compound; space group; system; functional; energy of substitution [eV]
L12 Pd3Sn; Pm-3m; Mn substituting for Sn, 1 in 8; MACE-MPA-0 (machine-learned potential); 1.06